Q: What does PET-MAD-S 1.6+D3(BJ) (machine-learned potential) give for InGeTe3 (space group R-3)?
A: The C44 is 9.43 GPa and the Hill-averaged Poisson ratio is 0.266.

Q: What does MACE-MPA-0 (machine-learned potential) give for tetragonal ScZnIn2 (space group P4/mmm)?
A: The C44 is 39.66 GPa, the Hill-averaged Poisson ratio is 0.270, the longitudinal sound velocity vl (polycrystalline) is 3.954 km/s, the speed of sound (shear waves, polycrystal) is 2.219 km/s and the ΘD (elastic) is 266.9 K.

Q: What does PET-OMat-S (machine-learned potential) give for hexagonal Ta2VN3 (space group P-6)?
A: The C44 is 151.2 GPa, the Hill-averaged Poisson ratio is 0.275, the longitudinal sound velocity vl (polycrystalline) is 6.425 km/s, the speed of sound (shear waves, polycrystal) is 3.582 km/s and the ΘD (elastic) is 536.6 K.

Q: What does PET-OMAD-S (machine-learned potential) give for rhombohedral K2CdSnI6 (space group R3)?
A: The C44 is 7.14 GPa, the Hill-averaged Poisson ratio is 0.355, the longitudinal sound velocity vl (polycrystalline) is 2.519 km/s, the speed of sound (shear waves, polycrystal) is 1.196 km/s and the ΘD (elastic) is 116.3 K.

Task: estimate the PET-OMat-S (machine-learned potential) result for tetragonal Ti4MoIr3 (space group I4/mmm) (on the lattice of Hf4MoIr3).
Answer: C44 50.24 GPa, Hill-averaged Poisson ratio 0.305, longitudinal sound velocity vl (polycrystalline) 4.201 km/s, speed of sound (shear waves, polycrystal) 2.224 km/s and ΘD (elastic) 284.6 K

Q: What does SevenNet-l3i5 (machine-learned potential) give for tetragonal YLuAu4O8 (space group I-4)?
A: The C44 is 40.34 GPa, the Hill-averaged Poisson ratio is 0.358, the longitudinal sound velocity vl (polycrystalline) is 4.437 km/s, the speed of sound (shear waves, polycrystal) is 2.085 km/s and the ΘD (elastic) is 297.4 K.

Q: What does SevenNet-0 (machine-learned potential) give for Ti2Co3Ge (space group P63/mmc)?
A: The C44 is 40.96 GPa, the Hill-averaged Poisson ratio is 0.364, the longitudinal sound velocity vl (polycrystalline) is 6.038 km/s, the speed of sound (shear waves, polycrystal) is 2.792 km/s and the ΘD (elastic) is 399.4 K.

Q: What does PET-OMat-S (machine-learned potential) give for rhombohedral NiAg2Cu4 (space group R3m)?
A: The C44 is 31.68 GPa, the Hill-averaged Poisson ratio is 0.360, the longitudinal sound velocity vl (polycrystalline) is 4.394 km/s, the speed of sound (shear waves, polycrystal) is 2.055 km/s and the ΘD (elastic) is 289.5 K.

Q: What does PET-MAD-S 1.6 (machine-learned potential) give for hexagonal TiPtIn (space group P6_3/mmc)?
A: The C44 is 22.22 GPa, the Hill-averaged Poisson ratio is 0.390, the longitudinal sound velocity vl (polycrystalline) is 4.086 km/s, the speed of sound (shear waves, polycrystal) is 1.735 km/s and the ΘD (elastic) is 225.8 K.

Task: estimate the PET-OMAD-S (machine-learned potential) result for trigonal In3AlP2Sb2 (space group P3m1).
Answer: C44 18.84 GPa, Hill-averaged Poisson ratio 0.326, Vickers hardness HV from an empirical formula 3.128 GPa, longitudinal sound velocity vl (polycrystalline) 4.018 km/s, speed of sound (shear waves, polycrystal) 2.042 km/s and ΘD (elastic) 223.6 K

Q: What does PET-OMat-S (machine-learned potential) give for tetragonal WFeNi6 (space group P4/mmm)?
A: The C44 is 127.7 GPa, the Hill-averaged Poisson ratio is 0.313, the longitudinal sound velocity vl (polycrystalline) is 5.574 km/s, the speed of sound (shear waves, polycrystal) is 2.908 km/s and the ΘD (elastic) is 428.7 K.

Q: What does SevenNet-l3i5 (machine-learned potential) give for tetragonal Ti3Fe4Sn (space group P4/mmm)?
A: The C44 is 55.73 GPa, the Hill-averaged Poisson ratio is 0.360, the longitudinal sound velocity vl (polycrystalline) is 6.205 km/s, the speed of sound (shear waves, polycrystal) is 2.902 km/s and the ΘD (elastic) is 409.4 K.

Task: estimate the r2SCAN result for tetragonal Hg2ZnSTe2 (space group I-4m2).
Answer: C44 22.79 GPa, Hill-averaged Poisson ratio 0.342, longitudinal sound velocity vl (polycrystalline) 3.190 km/s, speed of sound (shear waves, polycrystal) 1.562 km/s and ΘD (elastic) 168.3 K

Q: What does SevenNet-l3i5 (machine-learned potential) give for tetragonal Co2NbGe2 (space group P4/mbm)?
A: The C44 is 32.82 GPa, the Hill-averaged Poisson ratio is 0.361, the longitudinal sound velocity vl (polycrystalline) is 5.434 km/s, the speed of sound (shear waves, polycrystal) is 2.533 km/s and the ΘD (elastic) is 358.3 K.

Q: What does EAM (force field) give for PtCo4Pd (space group P3m1)?
A: The C44 is 57.82 GPa, the Hill-averaged Poisson ratio is 0.366, the longitudinal sound velocity vl (polycrystalline) is 4.883 km/s, the speed of sound (shear waves, polycrystal) is 2.247 km/s and the ΘD (elastic) is 324.8 K.

Q: What does PET-OMAD-S (machine-learned potential) give for trigonal InGa3N2As2 (space group P3m1)?
A: The C44 is 34.67 GPa, the Hill-averaged Poisson ratio is 0.317, the longitudinal sound velocity vl (polycrystalline) is 4.940 km/s, the speed of sound (shear waves, polycrystal) is 2.560 km/s and the ΘD (elastic) is 326.9 K.